DFT results

| crystal | system | method | remark | result |
|---|---|---|---|---|
| ZnF2(110) plus one ZnF2 unit | ligand transfer F* + SiCl4 → Cl* + SiFCl3, which hands Cl to the added Zn atom (originally bonded to 5 F), 1.65 nm² supercell | ωB97M-V//r2SCAN+rVV10 | r2SCAN+rVV10 missed its lab check on barriers; a barrierless path may exist; the product has a lower form | overall energy barrier, desorption included (largest energy rise from any state to any later state) 0.80 eV |
| outward diffusion of H at the Mo(110) surface | the most weakly bound atom of an adsorbed layer of 10.7 H atoms/nm² (6 per cell), with the others left on the surface, from its most stable site up to 2.15 Å deep to that on the surface | rev-vdW-DF2 | not checked against measurements; the saddle leads to a state with another adatom moved | energy barrier for the entire pathway, neglecting zero-point vibrational energy 0.03 eV |
| (01-12) InF3 | ligand transfer F* + Ga(CH3)3 → CH3* + GaF(CH3)2, which hands CH3 to a top In atom (originally bonded to 6 F), 1.17 nm² supercell | RPBE//r2SCAN+rVV10 | r2SCAN+rVV10 missed its lab check on barriers; a higher saddle may lie on the way; a ligand has nearly transferred in the adsorbed state; a more strongly bound state lies off this path; the barrier may be largely the molecule's release from another site; the saddle may be that of another motion | overall energy barrier, desorption included (largest energy rise from any state to any later state) 0.71 eV |
| H diffusion into the Rh(100) surface | weakest-bound atom of a 15.5 atoms/nm² H adlayer (9 per supercell), from its preferred adsorption site to its preferred subsurface site in the top 2.15 Å, others still adsorbed | BEEF-vdW on rescaled rev-vdW-DF2 geometries | not checked against measurements | energy barrier for the entire pathway, neglecting zero-point vibrational energy 0.74 eV |
| H out-diffusion at the Si/Ti-terminated Ti5Si3(0001) surface | hydrogen at 2.1 atoms per nm², moving from its lowest energy minimum at depths of 2.15 to 4.3 Å to its lowest at depths up to 2.15 Å | r2SCAN+rVV10 on rescaled rev-vdW-DF2 geometries | not checked against measurements; the slab may have a lower magnetic state | energy barrier for the entire pathway, neglecting zero-point vibrational energy 0.45 eV |
| anatase TiO2(001) with a terminal hydroxyl coverage of 4.7 OH/nm² | reaction O-Ti(OtBu)3* + H2O → O-Ti(OH)(OtBu)2* + tBuOH (co-reactant's ligand exchange; following O-H* + Ti(OtBu)4 → O-Ti(OtBu)3* + tBuOH; the grafted Ti is bonded to one O and one OH of the surface), 1.28 nm² supercell | RPBE//r2SCAN+rVV10 | r2SCAN+rVV10 missed its lab check on barriers; the path ends above the lowest product, and the step's own rise may be far lower | overall activation energy, largest rise from any state to a later one, with desorption included 0.78 eV |
| Ta(110) with 0.8 Cl per nm² on its terrace | etch step *Ta + *Cl → TaCl(g) (the Ta is an adatom, and takes Cl from the terrace), 1.23 nm² cell | r2SCAN+rVV10 | not checked against measurements; a higher saddle may lie on the way; the open-shell product is less sure | overall energy barrier, desorption included (largest energy rise from any state to any later state) 7.18 eV |
| adsorbate-free GaAs(110) | etch step *AsH2 + *AsH → *As + AsH3(g) (AsH3 forming from AsH2 and a neighbouring AsH; once the site has reacted with 3 HBr), cell area 1.35 nm² | RPBE//r2SCAN+rVV10 | not checked against measurements; a better way to the gas may need less; the initial surface may have a lower form | overall activation energy (maximum energy rise from any state to any later state, desorption included) 0.63 eV |
| P diffusion into the Cu(100) surface | phosphorus at 1.7 atoms/nm², surface-to-subsurface, from the lowest-energy surface site to the lowest-energy site 2.15–4.3 Å deep | r2SCAN+rVV10 on rescaled rev-vdW-DF2 geometries | not checked against measurements; the saddle leads to a state with a displaced host atom | energy barrier for the entire pathway, neglecting zero-point vibrational energy 3.70 eV |
| beta-ZrF4 (100) | ligand transfer F* + HBr → Br* + HF, which hands Br to a top Zr atom (originally bonded to 6 F), 1.54 nm² supercell | RPBE//r2SCAN+rVV10 | r2SCAN+rVV10 missed its lab check on barriers; a barrierless path may exist; a more strongly bound state lies off this path | overall energy barrier, desorption included (largest energy rise from any state to any later state) 0.57 eV |
| outward diffusive transport of nitrogen at the stepped (211)-oriented Ir surface | N coverage 9.6 nm⁻² (7 per cell), least strongly bound atom, lowest-energy site at depth 2.15–4.3 Å → lowest-energy subsurface site at depth ≤ 2.15 Å, others stay on the surface | r2SCAN+rVV10 on rescaled rev-vdW-DF2 geometries | not checked against measurements | energy barrier for the entire pathway, neglecting zero-point vibrational energy 1.44 eV |
| F out-diffusion at the Si/Ti-terminated (131) face of C54-type TiSi2 | axes a < b < c, the most weakly bound atom of an adsorbed layer of 9.5 F atoms/nm² (7 per cell), with the others left on the surface, from its most stable site up to 2.15 Å deep to that on the surface | rev-vdW-DF2 | not checked against measurements; metastable, as a structure with a displaced host atom lies over 1 eV lower; the saddle leads to a state with another adatom moved | energy barrier for the entire pathway, neglecting zero-point vibrational energy 0.09 eV |